{"compound": "(-111) crystal plane of beta-phase ZrF4, as a surface", "system": "reaction Zr* + 4 F* + 4 HCOOH(g) → Zr vacancy + Zr(HCOO)4(g) + 4 HF(g) at a top Zr atom (originally bonded to 6 F), 1.80 nm² supercell", "method": "HSE06-D3(BJ)//r2SCAN+rVV10", "remark": "r2SCAN+rVV10 missed its lab check on which materials etch", "ΔE_rxn per atom removed (overall reaction) [eV]": 3.31}
{"compound": "α-AlF3(01-12) with one added AlF3 unit", "system": "reaction Al* + 3 F* + iPrOH(g) → AlF2(OiPr)(g) + HF(g) at the added Al atom (originally bonded to 5 F), 1.92 nm² cell", "method": "RPBE//r2SCAN+rVV10", "remark": "r2SCAN+rVV10 missed its lab check on which materials etch", "ΔE_rxn per atom removed (overall reaction) [eV]": 2.35}